{"formula": "Si on C's site near the interface of nitrided SiO2 on the polar faces of 4H-SiC", "case": "0.4 Å into the 4H-SiC from interface 2, the C face, (000-1), of 4H-SiC against nitrided SiO2, at a site bonded to 1 O + 3 Si", "xc": "HSE06", "remark": "one site in one model", "total spin magnetisation in charge state +1 [Bohr magnetons]": 1, "shortest bond distance from the Si atom, to a neighbouring O, charge state +1 [Å]": 1.590, "IAO charge of the Si atom, charge state +1 [e]": 0.55, "maximum Hirshfeld spin moment on a single atom (Si), charge state +1 [Bohr magnetons]": 0.18}
{"formula": "an As vacancy with added F near the interface of Al2O3 on cation-terminated In0.5Ga0.5As(001)", "case": "7.9 Å into the In0.5Ga0.5As from interface 1, the upper cation-terminated (001) face of In0.5Ga0.5As against Al2O3", "xc": "HSE06", "remark": "one site in one model", "total spin magnetisation in charge state +2 [Bohr magnetons]": 0.00, "shortest bond distance from the F atom, to a neighbouring In, charge state +2 [Å]": 2.206, "IAO charge of the F atom, charge state +2 [e]": -0.55}
{"formula": "O vacancy with added S near the amorphous SiO2/amorphous InGaZnO4 interface", "case": "6.4 Å into the amorphous InGaZnO4 from interface 1", "xc": "HSE06", "remark": "one site in one model", "total spin magnetisation in charge state +5 [Bohr magnetons]": 1, "shortest bond distance from the S atom, to a neighbouring O, charge state +5 [Å]": 1.494, "IAO charge of the S atom, charge state +5 [e]": 1.32, "maximum Hirshfeld spin moment on a single atom (S), charge state +5 [Bohr magnetons]": 0.38}